Simulation summary

Formula & Symmetry & System & Theory & Result & expt. \\
\hline
monoclinic ordered Ga0.5Al0.5As & P2/m, monoclinic & using the GaAlP2 cell parameters & M06-2X & calculated minimum direct band gap 2.747 eV & - \\
rhombohedral BaLa2SnO6 & R3, rhombohedral & using the SrLa2SnO6 cell parameters & DFT-HSE06 & calculated minimum direct band gap 5.477 eV & - \\
cubic NaLiSeO4 & F-43m, cubic & - & DSH & calculated minimum direct band gap 8.565 eV & - \\
alpha-PbO2-type germanium oxide & Pbcn, orthorhombic & - & LAK & calculated minimum direct band gap 2.961 eV & GeO2 (rutile, P42/mnm): band gap = 4.68 eV \\
orthorhombic magnesium gallium oxide (MgGa2O4) & Cmcm, orthorhombic & - & r2SCAN0 & calculated minimum direct band gap 6.104 eV & - \\
trigonal ordered Ge0.25Si0.75 & P3m1, trigonal & under biaxial strain of +1.2% in the (0001) plane & DFT-PBEsol & calculated minimum direct band gap 0.433 eV & - \\
rhombohedral ordered GeSe0.5Te0.5 & R3m, rhombohedral & - & DFT-HSE06 & calculated minimum direct band gap 1.475 eV & - \\
monoclinic GaAl3P2Sb2 & Cm, monoclinic & - & DFT-HSE06 & calculated minimum direct band gap 1.409 eV; hole eff. mass (directional harmonic avg.) 0.232 mₑ & - \\